Calculated properties

crystal & space group & case & theory & remark & surface formation energy [J/m2] \\
\hline
MnFe4 & R-3m & (0001) surface, 4.0 Å film & DFT-PBEsol & - & 3.17 \\
ScNi$_{8}$P$_{2}$ & C2/m, #12 & (001)-oriented surface, film 20.2 angstroms in thickness & DFT-PBEsol & - & 2.17 \\
CsSrBi & P4/nmm, #129 & (101)-oriented surface, film 9.6 angstroms in thickness & DFT-r2SCAN & - & 0.31 \\
PtCu$_{3}$ & I4/mmm, #139 & (100)-oriented surface, film 3.7 angstroms in thickness & DFT-PBEsol & - & 2.02 \\
Y$_{4}$SiSe$_{3}$ & I4/mmm, #139 & (100)-oriented surface, film 11.4 angstroms in thickness & r²SCAN+SOC & doubtful: it includes the strain energy of another functional's geometry & 0.66 \\
La$_{3}$Cu$_{2}$ & I4/mmm, #139 & (101)-oriented surface, film 10.7 angstroms in thickness & MACE-MPA-0 (machine-learned potential) & - & 0.84 \\
Ca$_{2}$NiCu & R3m, #160 & (11$\bar{2}$0)-oriented surface, film 4.0 angstroms in thickness & DFT-r2SCAN & - & 0.87 \\
Mn2HfWO8 & Cmmm & (010) surface, 3.5 Å film & PBEsol+SOC & not the ground state; doubtful: it includes the strain energy of another functional's geometry & 0.46 \\